[RPBE on r2SCAN+rVV10 geometries] a shorted capacitor of wurtzite Al0.67Sc0.33N (0001) between Mo(110) electrodes, 8 cation planes thick, ordered alloy with zigzag chains of the rarer cation, bcc Mo strained to fit the film, abrupt single-domain model, with Hf in place of all the outermost cations at its top interface, at the bottom electrode (remark: the same calculation in r2SCAN+rVV10 missed its lab check; includes any change in the interface's bonding): change in electron Schottky barrier height on polarization reversal (P away from minus toward the electrode) = -0.52 eV
[PBEsol on r2SCAN+rVV10 geometries] W/o-Hf₀.₅Zr₀.₅O₂/W stack in short circuit ((001)-oriented Pca2_1 film, (110)-oriented metal), 8 cation planes thick, ordered alloy, bcc W strained to fit the film, abrupt single-domain model, polarization counted from cubic fluorite, with Nb in place of all the outermost cations and 1/2 O added for each outermost cation at its top interface, at the top electrode (remark: the same calculation in r2SCAN+rVV10 missed its lab check; includes any change in the interface's bonding): change in electron Schottky barrier height on polarization reversal (P away from minus toward the electrode) = 0.07 eV
[r2SCAN+rVV10] orthorhombic (Pca2_1) Hf₀.₅Zr₀.₅O₂(001) ferroelectric capacitor with Ti-terminated TiN(111) electrodes at zero bias, 8 cation planes thick, ordered alloy, rock-salt TiN strained to fit the film, abrupt single-domain model, polarization counted from cubic fluorite, with Hf in place of all the outermost cations at its top interface, at the top electrode (remark: this method missed its lab check; includes any change in the interface's bonding): change in electron Schottky barrier height on polarization reversal (P away from minus toward the electrode) = -0.15 eV, effective screening length λ = -0.013 angstrom
[RPBE on r2SCAN+rVV10 geometries] Mo/o-Hf₀.₅Zr₀.₅O₂/Mo stack in short circuit ((001)-oriented Pca2_1 film, (110)-oriented metal), 8 cation planes thick, ordered alloy, bcc Mo strained to fit the film, abrupt single-domain model, polarization counted from cubic fluorite, with Ta in place of the metal of the electrode's first plane at its top interface, at the top electrode (remark: the same calculation in r2SCAN+rVV10 missed its lab check; includes any change in the interface's bonding): change in electron Schottky barrier height on polarization reversal (P away from minus toward the electrode) = 0.07 eV